Calculated properties

MgSn2Bi2 (Cmc21, #36) was studied in MACE-MPA-0 (machine-learned potential), where its frequency of the lowest Γ-point optical mode (negative values denote imaginary frequencies) equals 16.21 cm^-1.